Simulation summary

Formula  Symmetry  Case  Method  Remark  Directionally averaged hole effective mass (harmonic mean) [m₀]
Sc3AlN4 (scandium aluminum nitride)  C2/m, #12  -  DFT (r2SCAN)  -  0.387
Mo3Se5Te  Cm, #8  -  rev-vdW-DF2  -  0.981
Hf2ZrS6 (hafnium zirconium sulfide)  R-3, #148  nanosheet, 1-layer  DFT (LDA)  -  0.225
SiGe3N4O2  P1, #1  -  DFT (LDA)  doubtful  2.314